Calculated properties

[r2SCAN+rVV10] t-Hf₀.₅Zr₀.₅O₂:Ba (P42/nmc) with 3.12% Ba on the cation sublattice and 1.56% charge-compensating V_O on the O sublattice, in-plane lattice fixed to the polar phase's (001) plane at +3% biaxial strain, most stable orientation of this phase, one Zr₁₆Hf₁₅BaO₆₃ special quasirandom structure (remark: the tetragonal cell is distorted, and is tetragonal only on average): effective CN of Ba = 7.9, average length of bonds to Ba = 2.644 angstrom, effective CN of Hf = 6.0, average length of bonds to Hf = 2.118 angstrom, effective CN of Zr = 6.0, average length of bonds to Zr = 2.137 angstrom
[r2SCAN+rVV10] Pca2₁ ZrO₂ with 3.12% Ba on cation sites, compensated by vacancies on 1.56% of O sites, in-plane lattice fixed to the polar phase's (111) plane at +2% biaxial strain, most stable orientation of this phase, one Zr₃₁BaO₆₃ special quasirandom structure: effective CN of Ba = 7.0, average length of bonds to Ba = 2.614 angstrom, effective CN of Zr = 6.5, average length of bonds to Zr = 2.150 angstrom, effective CN of O = 3.3, average length of bonds to O = 2.151 angstrom
[r2SCAN+rVV10] polar orthorhombic (Pca21) HfO2 with Ba on 3.12% of the cation sites and compensating vacancies on 1.56% of the O sites, clamped to the polar phase's (111) plane at -3% biaxial strain, in its own lowest orientation, one quasi-random Hf31BaO63 cell: effective CN of Ba = 6.8, average length of bonds to Ba = 2.562 angstrom, effective CN of Hf = 6.6, average length of bonds to Hf = 2.107 angstrom, effective CN of O = 3.3, average length of bonds to O = 2.107 angstrom